DFT results

PET-OMat-S (machine-learned potential) gives Co3Ga2Al [P4/mmm] a Voigt–Reuss–Hill shear modulus of 71.77 GPa, an isotropic Young's modulus in the Voigt–Reuss–Hill (VRH) scheme of 189.1 GPa, an elastic modulus C<sub>11</sub> of 217.5 GPa, an elastic modulus C<sub>12</sub> of 150.8 GPa, an elastic modulus C<sub>13</sub> of 147.4 GPa and an elastic modulus C<sub>33</sub> of 223.7 GPa.
MACE-MPA-0 (machine-learned potential) gives orthorhombic Fe<sub>3</sub>PtNi<sub>4</sub> intermetallic [Cmmm, orthorhombic] a Voigt–Reuss–Hill shear modulus of 82.75 GPa, an isotropic Young's modulus in the Voigt–Reuss–Hill (VRH) scheme of 217.7 GPa, an ω<sub>max</sub>(Γ) of the simulation cell of 246.7 1/cm, a Poisson's ratio (Hill) of 0.315, a polycrystalline P-wave velocity of 5.445 km/s and a transverse acoustic velocity v<sub>T</sub> in polycrystalline form of 2.828 km/s.
PET-OMAD-S (machine-learned potential) gives Sn2HfZrS6 [Pmc21] a Voigt–Reuss–Hill shear modulus of 18.53 GPa, an isotropic Young's modulus in the Voigt–Reuss–Hill (VRH) scheme of 45.62 GPa, an ω<sub>max</sub>(Γ) of the simulation cell of 323.8 1/cm, a SnZrS<sub>3</sub>–SnHfS<sub>3</sub> mixing energy (Pnma endmembers as reference) of 0.092 meV/atom, a Poisson's ratio (Hill) of 0.231 and a polycrystalline P-wave velocity of 3.237 km/s.
MEAM (force field) predicts that tetragonal CrFe<sub>2</sub>Ni<sub>5</sub> intermetallic [I4/mmm, tetragonal] has a Voigt–Reuss–Hill shear modulus of 80.43 GPa, an isotropic Young's modulus in the Voigt–Reuss–Hill (VRH) scheme of 210.7 GPa, an elastic modulus C<sub>11</sub> of 305.8 GPa, an elastic modulus C<sub>12</sub> of 105.7 GPa, an elastic modulus C<sub>13</sub> of 143.4 GPa and an elastic modulus C<sub>33</sub> of 265.9 GPa.
PET-MAD-S 1.6 (machine-learned potential) gives orthorhombic ordered In<sub>0.5</sub>Ga<sub>0.5</sub>Sb [Pmc2<sub>1</sub>, orthorhombic] a Voigt–Reuss–Hill shear modulus of 24.13 GPa, an isotropic Young's modulus in the Voigt–Reuss–Hill (VRH) scheme of 61.32 GPa, a Poisson's ratio (Hill) of 0.271, a Vickers hardness predicted by an empirical model of 3.644 GPa, a polycrystalline P-wave velocity of 3.711 km/s and a transverse acoustic velocity v<sub>T</sub> in polycrystalline form of 2.081 km/s.
MACE-MPA-0 (machine-learned potential) gives triclinic gold indium silicide (Au<sub>4</sub>InSi) [P-1, triclinic] a Voigt–Reuss–Hill shear modulus of 13.92 GPa, an isotropic Young's modulus in the Voigt–Reuss–Hill (VRH) scheme of 38.87 GPa, a Poisson's ratio (Hill) of 0.397, a polycrystalline P-wave velocity of 2.506 km/s, a transverse acoustic velocity v<sub>T</sub> in polycrystalline form of 1.037 km/s and an elastic-constant Debye temperature T<sub>D</sub> of 128.9 K.
MACE-MPA-0 (machine-learned potential) predicts that monoclinic HfAu<sub>4</sub>Hg intermetallic [C2/m, monoclinic] (remark: doubtful: it relaxed to a cell whose proportions differ from the given one's by over 8%) has a Voigt–Reuss–Hill shear modulus of 25.37 GPa, an isotropic Young's modulus in the Voigt–Reuss–Hill (VRH) scheme of 70.07 GPa, a Poisson's ratio (Hill) of 0.381, a polycrystalline P-wave velocity of 2.822 km/s, a transverse acoustic velocity v<sub>T</sub> in polycrystalline form of 1.237 km/s and an elastic-constant Debye temperature T<sub>D</sub> of 154.5 K.
DFT-PBEsol gives CdPbS2 [C2/m] a Voigt–Reuss–Hill shear modulus of 28.57 GPa, an isotropic Young's modulus in the Voigt–Reuss–Hill (VRH) scheme of 75.07 GPa, a Poisson's ratio (Hill) of 0.314, a polycrystalline P-wave velocity of 3.871 km/s, a transverse acoustic velocity v<sub>T</sub> in polycrystalline form of 2.016 km/s and an elastic-constant Debye temperature T<sub>D</sub> of 237.3 K.